Within DFT (LDA), a (100) slab of melilite-type Be2Y2SiO7 is found to have a surface energy γ of 1.55 J m-2.

Within r2SCAN+rVV10, a (101) slab of Zn2NiSr3 (Pnma) (nonmagnetic calculation) is found to have a surface energy γ of 0.64 J m-2.

A (150) slab of ZnSr2P2 (Cmc21) was studied in r2SCAN+rVV10, where its surface energy γ equals 0.89 J m-2.

A (001) slab of Cd4Te2SeS (I-4) was studied in r2SCAN+rVV10, where its surface energy γ equals 0.52 J m-2.